oxygen-vacancy–nitrogen complex near the interface of an amorphous HfO2 film on amorphous In2O3 (z = 2.4 Å into amorphous In2O3, with z = 0 at interface 1) was studied in TASK (remark: one site in one model; shallow levels aren't counted; includes a wider rearrangement of the stack), where its stable charge with the Fermi level at the VBM of amorphous In2O3 equals 4 e and its stable charge with the Fermi level at the CBM of amorphous In2O3 equals -1 e.